CaBe2Te3 (Imm2), (310) surface by r2SCAN meta-GGA -> surface energy 0.32 J/m²
Sr2NbO4 (I4/mmm) by r2SCAN+rVV10 -> magnetic moment 0.00 μB per atom
MgSnP2 (I-42d), (211) surface by r2SCAN meta-GGA -> surface energy 0.88 J/m²
MgZr2O5 (Cmcm) by DD-RSH-CAM with spin-orbit coupling -> computed excess of the least direct gap over the band gap by DD-RSH-CAM 0.14 eV
inverse perovskite Er3InN by r2SCAN meta-GGA -> shear modulus 76 GPa, Young's modulus 181 GPa
AgZnGaTe3 (Cm) by Boltzmann equation in r2SCAN+rVV10 -> share of the lattice thermal conductivity that is tunnelling between modes at 300 K by the Boltzmann equation in r2SCAN 2.15 %, ratio of the best direction's lattice thermal conductivity to the worst's at 300 K by the Boltzmann equation in r2SCAN 1.36, lattice thermal conductivity in its worst direction at 300 K by the Boltzmann equation in r2SCAN 2.55 W/(m K), mean width of the phonons, as a share of their frequency, at 300 K by the Boltzmann equation in r2SCAN 2.18 %, mean lattice thermal conductivity at 300 K by the Boltzmann equation in r2SCAN 2.94 W/(m K)
SmCuAl (P-62m) by r2SCAN, with independent particles -> film's extinction coefficient k at 365 nm 2.67, film's refractive index n at 365 nm 2.29
PbO (Cmcm) by HSE06 with spin-orbit coupling -> excess of the least direct gap over the band gap by HSE06 with spin-orbit coupling 0.24 eV, narrowing of HSE06's band gap by spin-orbit coupling 0.12 eV
C54 titanium digermanide by DFT (PBEsol) -> density 6.90 g/cm³, energy above competing phases -60 meV/atom, states at Fermi level 0.36 per eV per atom; vs measured: density = 6.69 g/cm³ (TiSi2 type, X-ray)
Ag4HgGe2S7 (Cc) by G0W0@r2SCAN -> complexity factor of the holes by G0W0 2.0, hole mass by G0W0, in the lightest direction 0.90 mₑ, hole mass by G0W0, in the heaviest direction 5.97 mₑ, assured complexity factor of the holes by G0W0 1.4, assured density-of-states mass of the holes by G0W0 2.08 mₑ
Cd3ZnSe4 (P-43m) by r2SCAN meta-GGA -> magnetic moment 0.00 μB per atom
CaY2Te4 (P2/m) by AMSET without the carriers' screening of phonons (r2SCAN's bands fitted to HSE06's, with spin-orbit coupling) -> mobility of holes at 600 K by AMSET 19 cm²/(V s), peak power factor with holes at 600 K by AMSET 6.3 μW/(cm K²), Seebeck coefficient with 10¹⁹ holes per cm³ at 600 K by AMSET 311 μV/K, peak figure of merit with holes at 600 K for an assumed lattice 0.27, mobility of holes at 600 K by AMSET along the second-best axis 22 cm²/(V s), rate at which polar phonons scatter holes in the pure crystal at 600 K 191.9 per ps
InAl2N3 (Cmc21), temperature: 300, mass of: In, mass: 27.0 by Boltzmann equation in r2SCAN, with In's mass set to 27 -> share of the lattice thermal conductivity that is tunnelling between modes at 300 K by the Boltzmann equation in r2SCAN, with one element's mass changed 0.00 %, share of the heat-carrying phonons' scattering that is by four-phonon collisions at 300 K by the Boltzmann equation in r2SCAN, with one element's mass changed 3.0 %, free path beyond which half of the heat is carried at 300 K by the Boltzmann equation in r2SCAN, with one element's mass changed 320.0 nm, lattice thermal conductivity along a at 300 K by the Boltzmann equation in r2SCAN, with one element's mass changed 117.47 W/(m K), lattice thermal conductivity along b at 300 K by the Boltzmann equation in r2SCAN, with one element's mass changed 129.99 W/(m K), lattice thermal conductivity along c at 300 K by the Boltzmann equation in r2SCAN, with one element's mass changed 130.11 W/(m K)
Mn6RuRh (P4/mmm) by r2SCAN meta-GGA -> formation energy -0.24 eV per atom
Ni7Ge(110) (Fm-3m) by r2SCAN meta-GGA -> surface energy 2.28 J/m²
HgTl5Te2 (Pbam), (010) surface by r2SCAN meta-GGA -> work function 3.47 eV